Pb18PtZr5Ti12O54 [Pm, monoclinic]
functional: HSE06
theoretical band gap: 3.38 eV

titanium palladium telluride (Ti5Pd25Te8) [I4/m, tetragonal]
functional: r2SCAN
theoretical band gap: 0.00 eV

Zn4PS2Cl [I-42m]
functional: HSE06
theoretical band gap: 2.82 eV

ZnSO4 [Cmcm]
functional: HSE06
theoretical band gap: 5.85 eV